First-principles data

monoclinic ordered CdSiP0.5Sb1.5 (C2) was studied in DFT (PBEsol), where its enthalpy of formation equals 0.03 eV/atom.
MgHfO3 (R-3) was studied in WC (remark: doubtful), where its directional harmonic mean hole mass ⟨1/m_h*⟩⁻¹ equals 2.105 m_0.
monoclinic CaO2 (C2/c) (-4.5% biaxial strain parallel to (001)) was studied in r2SCAN meta-GGA, where its elastic strain energy equals 36.28 meV per atom and its average in-plane stress (tensile positive) equals -10.65 GPa.
β-InSe (P63/mmc) (-1% [11-20] uniaxial strain) was studied in DFT-LDA, where its wavenumber of the lowest-lying optical phonon at the Brillouin zone centre (negative if imaginary) equals 14.67 1/cm.
Within PBEsol+SOC, trigonal ordered In0.25Al0.75Bi (P3m1) is found to have a volume of 33.6 Å^3/atom.
Within GW (G0W0 from r2SCAN), orthorhombic LaGeN2F (Cmcm) (under uniaxial strain of -2.4% in the [100] direction, other dimensions fixed) is found to have a calculated minimum direct band gap of 2.846 eV.
Within sX-LDA, orthorhombic BaCu3O4 (Cmmm) (under uniaxial strain of +4.5% in the [001] direction, other dimensions fixed) (remark: doubtful) is found to have a magnetic moment per atom of 0.12 μB/atom.
trigonal CoCu2In2 (P3m1) was studied in MVS (remark: doubtful), where its maximum spin magnetic moment on a single atom equals 1.405 μB.